First-principles data

Crystal	Symmetry	System	Method	Remark	Effective phonon energy at charge +1, +1/0 configuration coordinate [meV]	E(q = 0, Req of q = +1) − E(q = 0, Req of q = 0) [eV]	Electron–phonon coupling strength (Huang–Rhys factor) in charge state 0, from the geometry of charge state +1	Effective phonon energy at charge 0, +1/0 configuration coordinate [meV]	Luminescence band width at 0 K for capture of an electron by the defect with charge +1 [eV]
anatase TiO2	I41/amd	Ge on Ti's site, net spin 1 μB at charge +1 and 0 μB at charge 0	HISS	such values missed their lab check	41	1.69	33	47	0.67